* NaBi (P4/mmm), (110) surface, 4.8 Å film: PBEsol γ_surf 0.3 J/m²
* InGa2AlP4 (Cm), (010) surface, 7.8 Å film: PBEsol γ_surf 0.7 J/m²
* β-TaNO(001) slab (#14), 7.7 Å film: PBE γ_surf 1.5 J/m²
* CdZn4S4Te(010) slab (#160), 6.0 Å film: PBE γ_surf 0.3 J/m²
* NbVO5(010) slab (#8), 5.6 Å film: PET-OMat-S+D3(BJ) (machine-learned potential) γ_surf 0.7 J/m²
* DyMn2Si2(100) slab (#139), 3.9 Å film: MACE-MPA-0 (machine-learned potential) γ_surf 1.9 J/m²
* fcc calcium(110) slab, 13.5 Å film: PBEsol γ_surf 0.6 J/m²
* WMo2C3(010) slab (#8), 7.2 Å film: PBEsol γ_surf 3.9 J/m²
* titanium arsenide (TiAs) (#194), (11-20) facet, 5.5 Å film: SevenNet-0 (machine-learned potential) γ_surf 1.3 J/m²
* B2 rubidium bromide(110) slab, 8.6 Å film: LDA γ_surf 0.2 J/m²
* awaruite (Ni3Fe), (111) facet, 4.1 Å film: PET-OMat-S (machine-learned potential) γ_surf 2.0 J/m²
* GaInAsBi (R3m), (11-20) surface, 4.5 Å film: WC (remark: doubtful: it includes the strain energy of another functional's geometry) γ_surf 0.4 J/m²
* GeSiO4 (P21), (001) surface, 7.1 Å film: PBE γ_surf 1.5 J/m²
* SrCdSnH2(11-20) slab (#156), 7.1 Å film: RPBE γ_surf 0.4 J/m²
* CdZnSSe(11-20) slab (#156), 4.1 Å film: PBE γ_surf 0.2 J/m²
* HfTiN2 (P4/mmm), (110) surface, 6.6 Å film: PBE (remark: doubtful: it includes the strain energy of another functional's geometry) γ_surf 1.3 J/m²
* titanium monosilicide (TiSi) (#65), (100) facet, 5.4 Å film: PBE (remark: doubtful: it includes the strain energy of another functional's geometry) γ_surf 1.5 J/m²
* D022 VNi3(100) slab, 8.7 Å film: r²SCAN (remark: doubtful: it includes the strain energy of another functional's geometry) γ_surf 3.0 J/m²
* TaMo(010) slab (#65), 14.0 Å film: PBEsol (remark: doubtful: it includes the strain energy of another functional's geometry) γ_surf 2.8 J/m²
* copper indium oxide (CuInO2) (#156), (11-20) facet, 3.5 Å film: PBE γ_surf 0.4 J/m²
* lanthanum copper oxyselenide (LaCuOSe) (#129), (100) facet, 6.1 Å film: MACE-MPA-0 (machine-learned potential) γ_surf 0.8 J/m²
* CoNiSe4 (P2/m), (110) surface, 5.8 Å film: PBEsol γ_surf 0.5 J/m²
* wurtzite MgTe (P63mc), (10-10) surface, 15.8 Å film: r²SCAN γ_surf 0.4 J/m²
* La2YLuO6(11-20) slab (#156), 5.6 Å film: PBEsol γ_surf 1.3 J/m²
* In3GaP2As2(010) slab (#8), 8.3 Å film: PBE (remark: doubtful: it includes the strain energy of another functional's geometry) γ_surf 0.5 J/m²
* Ga5AsSb4(010) slab (#8), 4.3 Å film: PBEsol γ_surf 0.5 J/m²
* Ga4AlN3P2(11-20) slab (#160), 3.4 Å film: LDA (remark: doubtful: it includes the strain energy of another functional's geometry) γ_surf 0.6 J/m²
* Ga2AlB2P5(11-20) slab (#160), 7.2 Å film: PBE γ_surf 0.5 J/m²
* wurtzite AlP (P63mc), (11-20) surface, 11.7 Å film: PBE γ_surf 0.8 J/m²
* TaNbN2(11-20) slab (#187), 7.4 Å film: PBE (remark: doubtful: it includes the strain energy of another functional's geometry) γ_surf 2.6 J/m²
* carobbiite (potassium fluoride), (001) facet, 8.1 Å film: PBE+D3(BJ) (remark: doubtful: it includes the strain energy of another functional's geometry) γ_surf 0.3 J/m²
* bcc gold(110) slab, 4.6 Å film: PET-OMat-S (machine-learned potential) γ_surf 0.8 J/m² [experimental value: Au (Fm-3m): mean surface energy 1.4 J/m² (solid-vapor)]